Relaxed structures from a DFT study of these cases:
- Rh in place of one Co atom 0.1 Å below the Co/Si-terminated CoSi(100) surface
- Rh in place of one Co atom 0.9 Å below the Co/Si-terminated CoSi(100) surface
- Rh in place of one Co atom 3.0 Å below the Co/Si-terminated CoSi(100) surface
- Rh in place of one Co atom 4.3 Å below the Co/Si-terminated CoSi(100) surface

They can include metastable forms, forms that only their symmetry keeps from distorting, and reference structures, such as a clean host or a free molecule. Many lattices were held, and may come from another functional. Learned potentials proposed many of the starting structures, and made any amorphous part.

A slab (39 Co, 1 Rh and 40 Si atoms), relaxed in rev-vdW-DF2 with the first 24 atoms held:
80
Lattice="8.833 0 0 0 8.833 0 0 0 23.3" pbc="T T F"
Co 3.776 1.568 5.5
Co 8.193 1.568 5.5
Co 3.776 5.985 5.5
Co 8.193 5.985 5.5
Si 2.903 3.722 5.555
Si 7.319 3.722 5.555
Si 2.903 8.139 5.555
Si 7.319 8.139 5.555
Si 1.514 1.514 6.374
Si 5.93 1.514 6.374
Co 0.64 3.776 6.428
Co 5.056 3.776 6.428
Si 1.514 5.93 6.374
Si 5.93 5.93 6.374
Co 0.64 8.193 6.428
Co 5.056 8.193 6.428
Co 2.848 2.848 7.708
Co 7.265 2.848 7.708
Co 2.848 7.265 7.708
Co 7.265 7.265 7.708
Si 3.722 0.695 7.763
Si 8.139 0.695 7.763
Si 3.722 5.111 7.763
Si 8.139 5.111 7.763
Co 1.576 0.632 8.631
Co 5.992 0.633 8.631
Si 0.688 2.893 8.566
Si 5.104 2.892 8.566
Co 1.576 5.047 8.633
Co 5.993 5.047 8.632
Si 0.688 7.308 8.565
Si 5.103 7.309 8.565
Co 3.775 1.555 9.923
Co 8.193 1.555 9.921
Co 3.774 5.97 9.922
Co 8.195 5.97 9.921
Si 2.903 3.709 9.976
Si 7.322 3.709 9.975
Si 2.902 8.125 9.972
Si 7.319 8.125 9.968
Si 1.514 1.504 10.785
Si 5.932 1.506 10.784
Co 0.644 3.758 10.836
Co 5.061 3.758 10.83
Si 1.513 5.918 10.79
Si 5.929 5.92 10.782
Co 0.641 8.175 10.825
Co 5.058 8.177 10.827
Co 2.845 2.843 12.135
Co 7.268 2.842 12.133
Co 2.837 7.259 12.123
Co 7.249 7.255 12.117
Si 3.724 0.673 12.189
Si 8.14 0.669 12.186
Si 3.726 5.097 12.186
Si 8.144 5.095 12.189
Co 1.572 0.644 13.008
Co 5.989 0.649 13.006
Si 0.701 2.884 13.012
Si 5.119 2.894 12.998
Co 1.574 5.066 13.024
Co 5.989 5.07 13.012
Si 0.683 7.311 12.99
Si 5.104 7.316 12.997
Co 8.146 1.546 14.303
Co 3.733 1.562 14.31
Co 3.733 5.986 14.313
Co 8.126 5.999 14.306
Si 2.963 3.738 14.466
Si 7.307 3.725 14.49
Si 2.888 8.161 14.543
Si 7.297 8.153 14.535
Co 5.123 3.787 15.13
Co 0.657 8.197 15.103
Co 5.087 8.207 15.109
Si 1.498 1.498 15.199
Si 5.896 1.576 15.17
Si 5.892 6.017 15.169
Si 1.489 6.077 15.171
Rh 0.715 3.787 15.293

A slab (39 Co, 1 Rh and 40 Si atoms), relaxed in rev-vdW-DF2 with the first 24 atoms held:
80
Lattice="8.833 0 0 0 8.833 0 0 0 23.3" pbc="T T F"
Co 3.776 1.568 5.5
Co 8.193 1.568 5.5
Co 3.776 5.985 5.5
Co 8.193 5.985 5.5
Si 2.903 3.722 5.555
Si 7.319 3.722 5.555
Si 2.903 8.139 5.555
Si 7.319 8.139 5.555
Si 1.514 1.514 6.374
Si 5.93 1.514 6.374
Co 0.64 3.776 6.428
Co 5.056 3.776 6.428
Si 1.514 5.93 6.374
Si 5.93 5.93 6.374
Co 0.64 8.193 6.428
Co 5.056 8.193 6.428
Co 2.848 2.848 7.708
Co 7.265 2.848 7.708
Co 2.848 7.265 7.708
Co 7.265 7.265 7.708
Si 3.722 0.695 7.763
Si 8.139 0.695 7.763
Si 3.722 5.111 7.763
Si 8.139 5.111 7.763
Co 1.576 0.632 8.633
Co 5.993 0.632 8.633
Si 0.688 2.892 8.566
Si 5.105 2.892 8.566
Co 1.576 5.048 8.632
Co 5.992 5.048 8.632
Si 0.688 7.309 8.565
Si 5.104 7.31 8.566
Co 3.776 1.554 9.92
Co 8.194 1.554 9.921
Co 3.776 5.971 9.921
Co 8.194 5.971 9.919
Si 2.903 3.709 9.973
Si 7.321 3.709 9.972
Si 2.902 8.122 9.971
Si 7.321 8.127 9.972
Si 1.51 1.503 10.792
Si 5.928 1.505 10.79
Co 0.642 3.759 10.832
Co 5.06 3.762 10.827
Si 1.514 5.92 10.787
Si 5.929 5.923 10.784
Co 0.643 8.174 10.83
Co 5.06 8.177 10.831
Co 2.84 2.844 12.117
Co 7.265 2.839 12.123
Co 2.84 7.254 12.128
Co 7.259 7.256 12.122
Si 3.711 0.665 12.174
Si 8.142 0.673 12.19
Si 3.723 5.087 12.193
Si 8.146 5.091 12.187
Co 1.556 0.641 13.024
Co 5.995 0.653 13.02
Si 0.705 2.896 13.013
Si 5.134 2.922 12.997
Co 1.571 5.063 13.018
Co 5.996 5.076 13.009
Si 0.693 7.311 13.002
Si 5.114 7.32 13.004
Co 8.141 1.566 14.312
Co 3.738 5.982 14.309
Co 8.147 5.985 14.302
Rh 3.711 1.57 14.408
Si 7.311 3.743 14.516
Si 7.314 8.149 14.522
Si 2.874 3.824 14.611
Si 2.879 8.085 14.55
Co 0.656 3.793 15.134
Co 5.122 3.819 15.129
Co 0.67 8.198 15.13
Co 5.12 8.173 15.136
Si 1.396 1.593 15.23
Si 5.968 1.586 15.219
Si 1.458 5.994 15.193
Si 5.904 6.005 15.172

A slab (39 Co, 1 Rh and 40 Si atoms), relaxed in rev-vdW-DF2 with the first 24 atoms held:
80
Lattice="8.833 0 0 0 8.833 0 0 0 23.3" pbc="T T F"
Co 3.776 1.568 5.5
Co 8.193 1.568 5.5
Co 3.776 5.985 5.5
Co 8.193 5.985 5.5
Si 2.903 3.722 5.555
Si 7.319 3.722 5.555
Si 2.903 8.139 5.555
Si 7.319 8.139 5.555
Si 1.514 1.514 6.374
Si 5.93 1.514 6.374
Co 0.64 3.776 6.428
Co 5.056 3.776 6.428
Si 1.514 5.93 6.374
Si 5.93 5.93 6.374
Co 0.64 8.193 6.428
Co 5.056 8.193 6.428
Co 2.848 2.848 7.708
Co 7.265 2.848 7.708
Co 2.848 7.265 7.708
Co 7.265 7.265 7.708
Si 3.722 0.695 7.763
Si 8.139 0.695 7.763
Si 3.722 5.111 7.763
Si 8.139 5.111 7.763
Co 1.577 0.634 8.632
Co 5.988 0.638 8.633
Si 0.689 2.894 8.567
Si 5.104 2.89 8.567
Co 1.578 5.045 8.634
Co 5.989 5.041 8.626
Si 0.693 7.307 8.569
Si 5.103 7.31 8.57
Co 3.777 1.556 9.924
Co 8.2 1.56 9.925
Co 3.765 5.966 9.922
Co 8.201 5.957 9.912
Si 7.345 8.145 9.928
Si 2.901 3.708 9.981
Si 7.321 3.71 9.982
Si 2.9 8.125 9.977
Si 1.523 1.51 10.792
Si 5.932 1.5 10.799
Co 5.054 3.745 10.837
Co 0.65 3.757 10.842
Si 1.508 5.919 10.799
Si 5.895 5.883 10.766
Co 0.666 8.19 10.833
Co 5.041 8.184 10.826
Co 2.848 2.841 12.139
Co 7.263 2.84 12.14
Co 2.846 7.252 12.134
Si 3.731 0.682 12.205
Si 8.174 0.725 12.215
Si 3.731 5.089 12.21
Rh 7.256 7.257 12.151
Si 8.167 5.031 12.251
Co 1.59 0.656 13.037
Si 0.712 2.894 13.03
Si 5.112 2.895 13.022
Co 5.979 5.044 13.048
Co 1.587 5.064 13.044
Si 5.044 7.344 13.044
Co 5.984 0.675 13.052
Si 0.749 7.315 13.05
Co 3.734 1.571 14.336
Co 8.153 1.573 14.349
Co 3.729 5.981 14.345
Co 8.166 5.974 14.375
Si 2.905 3.736 14.559
Si 7.318 3.738 14.576
Si 2.9 8.164 14.581
Si 7.315 8.171 14.642
Co 0.693 3.79 15.142
Co 5.101 3.792 15.146
Co 0.692 8.212 15.148
Si 1.485 1.595 15.199
Si 5.894 1.597 15.203
Si 1.489 6.005 15.213
Si 5.896 6.012 15.19
Co 5.094 8.216 15.154

A slab (39 Co, 1 Rh and 40 Si atoms), relaxed in rev-vdW-DF2 with the first 24 atoms held:
80
Lattice="8.833 0 0 0 8.833 0 0 0 23.3" pbc="T T F"
Co 3.776 1.568 5.5
Co 8.193 1.568 5.5
Co 3.776 5.985 5.5
Co 8.193 5.985 5.5
Si 2.903 3.722 5.555
Si 7.319 3.722 5.555
Si 2.903 8.139 5.555
Si 7.319 8.139 5.555
Si 1.514 1.514 6.374
Si 5.93 1.514 6.374
Co 0.64 3.776 6.428
Co 5.056 3.776 6.428
Si 1.514 5.93 6.374
Si 5.93 5.93 6.374
Co 0.64 8.193 6.428
Co 5.056 8.193 6.428
Co 2.848 2.848 7.708
Co 7.265 2.848 7.708
Co 2.848 7.265 7.708
Co 7.265 7.265 7.708
Si 3.722 0.695 7.763
Si 8.139 0.695 7.763
Si 3.722 5.111 7.763
Si 8.139 5.111 7.763
Si 5.101 7.286 8.53
Co 1.571 0.637 8.632
Co 6.002 0.642 8.62
Si 0.69 2.895 8.57
Si 5.1 2.894 8.567
Co 1.572 5.049 8.635
Co 5.994 5.042 8.634
Si 0.684 7.303 8.561
Co 3.757 1.58 9.924
Co 8.198 1.56 9.929
Co 3.764 5.947 9.923
Co 8.201 5.965 9.932
Si 2.896 3.715 9.989
Si 7.33 3.713 9.98
Si 2.837 8.1 9.967
Si 7.366 8.127 9.962
Si 1.513 1.51 10.804
Si 5.948 1.569 10.779
Co 0.641 3.762 10.848
Si 1.512 5.916 10.807
Si 5.957 5.872 10.805
Co 0.641 8.182 10.85
Co 5.055 3.762 10.852
Rh 5.048 8.185 10.858
Si 8.131 0.678 12.215
Co 7.26 2.849 12.151
Co 2.832 2.857 12.154
Si 3.724 5.1 12.219
Si 8.147 5.089 12.224
Co 7.277 7.245 12.157
Co 2.813 7.253 12.168
Si 3.683 0.717 12.266
Si 0.685 2.903 13.028
Si 5.104 2.901 13.033
Co 1.57 5.069 13.047
Si 0.683 7.32 13.032
Co 1.55 0.661 13.051
Co 5.991 0.671 13.064
Co 5.993 5.067 13.053
Si 5.138 7.295 13.094
Co 8.138 1.577 14.342
Co 3.72 5.985 14.348
Co 8.138 5.989 14.346
Co 3.718 1.579 14.369
Si 2.888 3.747 14.569
Si 7.305 3.743 14.571
Si 2.893 8.161 14.563
Si 7.309 8.162 14.57
Co 0.672 3.798 15.143
Co 5.088 3.796 15.149
Co 0.675 8.213 15.148
Si 1.461 1.599 15.208
Si 5.885 1.602 15.213
Si 1.466 6.013 15.202
Si 5.886 6 15.23
Co 5.095 8.213 15.169
